| Crystal | Symmetry | System | Method | Peak power factor with electrons at 600 K for 10 fs [μW/(cm K²)] | Peak power factor with holes at 600 K for 10 fs [μW/(cm K²)] |
|---|---|---|---|---|---|
| K3Au3P2 | R-3m | temperature: 600, doping: 19 | a relaxation time of 10 fs in PBEsol | 50.9 | 52.8 |